First-principles data

DFT (r2SCAN) gives Ti2Fe2Co2InGa in P-4m2 (remark: metallic, and in good metals electrons carry most of the heat) a ratio of bulk modulus to shear modulus of 1.66, a v$_l$ of 5.65 km/s, a transverse speed of sound of 3.27 km/s, a mean sound speed of 3.63 km/s, a Debye temperature (Θ$_D$) of 454 K and a minimum phonon thermal conductivity of 1.2 W/m-K.

r2SCAN+U predicts that CaNi3(CO3)4 in R32 has a ratio of bulk modulus to shear modulus of 2.77, a v$_l$ of 7.09 km/s, a transverse speed of sound of 3.50 km/s, a mean sound speed of 3.93 km/s, a Debye temperature (Θ$_D$) of 543 K and a minimum phonon thermal conductivity of 1.7 W/m-K.

r2SCAN+rVV10 predicts that C$_{11}$H$_{11}$Br$_2$N$_2$Sb in P2$_1$/m has a ratio of bulk modulus to shear modulus of 2.34, a v$_l$ of 2.88 km/s, a transverse speed of sound of 1.50 km/s, a mean sound speed of 1.68 km/s, a Debye temperature (Θ$_D$) of 220 K and a minimum phonon thermal conductivity of 0.63 W/m-K.

DFT (r2SCAN) gives PdRuCaSi$_2$ in I-4m2 (remark: metallic, and in good metals electrons carry most of the heat) a ratio of bulk modulus to shear modulus of 1.59, a v$_l$ of 6.26 km/s, a transverse speed of sound of 3.66 km/s, a mean sound speed of 4.06 km/s, a Debye temperature (Θ$_D$) of 471 K and a minimum phonon thermal conductivity of 1.1 W/m-K.